Calculated properties

La4 Se3 Sn1 [I4/mmm] was studied in vdW-DF-C09 (remark: doubtful: it includes the strain energy of another functional's geometry), where its formation energy equals -1.75 eV per atom.
Bi2 O6 Sc1 Y1 [P1] was studied in AM05 (remark: doubtful: it includes the strain energy of another functional's geometry), where its formation energy equals -2.33 eV per atom.